{"formula": "Sc4Au2CuGa", "sg": "R-3m", "case": "(11-20) surface, 11.7 Å film", "xc": "LDA (VWN)", "remark": "doubtful: it includes the strain energy of another functional's geometry", "specific surface energy [J/m^2]": 1.41}
{"formula": "Nb₂RuTe₄", "sg": "#12", "case": "(110) facet, 10.6 Å thick film", "xc": "PBEsol", "specific surface energy [J/m^2]": 0.85}
{"formula": "ZrIr₂Zn", "sg": "#225", "case": "(110) facet, 4.4 Å thick film", "xc": "PBEsol", "specific surface energy [J/m^2]": 1.98}
{"formula": "ZnVO3", "sg": "Pnma", "case": "(100) surface, 7.7 Å film", "xc": "HSE06", "remark": "doubtful: it includes the strain energy of another functional's geometry", "specific surface energy [J/m^2]": 0.86}
{"formula": "MgCd₅Te₆", "sg": "#8", "case": "(010) facet, 20.6 Å thick film", "xc": "HSE06", "specific surface energy [J/m^2]": 0.24}
{"formula": "La₂AlSi", "sg": "#26", "case": "(010) facet, 6.1 Å thick film", "xc": "HISS+SOC", "remark": "doubtful: it includes the strain energy of another functional's geometry", "specific surface energy [J/m^2]": 1.12}
{"formula": "ordered LaIn₀.₅Ga₀.₅", "sg": "#123", "case": "(110) facet, 8.0 Å thick film", "xc": "PET-OMat-S (machine-learned potential)", "specific surface energy [J/m^2]": 0.75}
{"formula": "TiSnS₄", "sg": "#14", "case": "(001) facet, 6.1 Å thick film", "xc": "HISS", "remark": "doubtful: it includes the strain energy of another functional's geometry", "specific surface energy [J/m^2]": -0.29}
{"formula": "Ru₂Ni₃Cu₂", "sg": "#160", "case": "(112̄0) facet, 3.9 Å thick film", "xc": "MACE-MPA-0 (machine-learned potential)", "specific surface energy [J/m^2]": 2.10}
{"formula": "Sc₅Ga₂N₇", "sg": "#12", "case": "(001) facet, 13.7 Å thick film", "xc": "r2SCAN+SOC", "specific surface energy [J/m^2]": 2.07}
{"formula": "Ag5Cu", "sg": "P-3m1", "case": "(10-10) surface, 12.3 Å film", "xc": "r2SCAN", "specific surface energy [J/m^2]": 1.00}
{"formula": "MgHf2Ni4Al", "sg": "P-3m1", "case": "(10-10) surface, 3.6 Å film", "xc": "r2SCAN", "specific surface energy [J/m^2]": 2.56}
{"formula": "Tl₂HgSiTe₄", "sg": "#121", "case": "(001) facet, 17.5 Å thick film", "xc": "HISS", "remark": "doubtful: it includes the strain energy of another functional's geometry", "specific surface energy [J/m^2]": 0.65}
{"formula": "SrMg2InGe", "sg": "I4mm", "case": "(100) surface, 6.8 Å film", "xc": "r2SCAN", "specific surface energy [J/m^2]": 0.91}
{"formula": "Zr₄NbN₄", "sg": "#87", "case": "(100) facet, 14.1 Å thick film", "xc": "PET-MAD-S 1.6 (machine-learned potential)", "specific surface energy [J/m^2]": 2.32}
{"formula": "NbRuRhAl", "sg": "#99", "case": "(110) facet, 6.3 Å thick film", "xc": "r2SCAN+SOC", "remark": "doubtful: it includes the strain energy of another functional's geometry", "specific surface energy [J/m^2]": 2.18}